Computed values

Task: estimate the RPBE//rev-vdW-DF2 result for the surface step Ir(cyclo[CCH₂CH₂CHCHCH₂CH₂CH])* → Ir* + cyclo[CCH₂CH₂CHCHCH₂CH₂CH]* on O-precovered Ir(211) (3.7 O nm⁻²) (A = 1.09 nm²) (remark: this method puts whole depositions too far uphill).
Answer: reaction energy with each species adsorbed separately 1.36 eV